Computed values

Mo₄W₂Ta₃ (P3̄m1, no. 164), neutral Mo monovacancy (VMo) (next to 4 Ta and 4 W), 36 atoms/cell by optB88-vdW → DOS within ~0.4 eV of EF 0.576 states/eV per atom
BaPd4BiP2 (P4/mmm), As substituting for Bi, 1 in 4 by rMS-RPBEl → DOS within ~0.4 eV of EF 0.569 states/eV per atom
Pd7AuNi4Zn4 (Immm), close pair by DFT-PBEsol → DOS within ~0.4 eV of EF 1.111 states/eV per atom, spin polarisation near the Fermi level -26.60 %, total spin magnetic moment of the cell 2.992 μ_B, maximum atom-resolved spin moment 0.376 μ_B
ordered InTe₀.₅Se₀.₅ (R3̄m, no. 166), neutral Se-on-In antisite defect (SeIn), 28 atoms/cell by DFT-r2SCAN → DOS within ~0.4 eV of EF 0.398 states/eV per atom
Nb₂C (P3̄m1, no. 164), Mn substituting for Nb (MnNb), 1/18 substitution by DFT (LDA) → DOS within ~0.4 eV of EF 0.535 states/eV per atom, spin polarisation near the Fermi level -0.98 %, maximum atom-resolved spin moment 1.852 μ_B
Sn₁₂AuPd₆ (R3̄, no. 148), neutral Sn monovacancy (VSn) (4-fold site), 38 atoms/cell by DFT-HSE06 → DOS within ~0.4 eV of EF 0.380 states/eV per atom
corundum-type V₂O₃ (R3̄c, no. 167), H substituting for O (H(O)), 1/24 substitution by DFT-PBEsol (remark: doubtful: the cell isn't fully relaxed) → DOS within ~0.4 eV of EF 0.563 states/eV per atom, spin polarisation near the Fermi level 10.27 %, total spin magnetic moment of the cell 14.12 μ_B, maximum atom-resolved spin moment 0.981 μ_B
Pd6Cu2B (Fm-3m), Ag substituting for Pd, 1 in 24 by r2SCAN+rVV10 (remark: doubtful) → DOS within ~0.4 eV of EF 0.479 states/eV per atom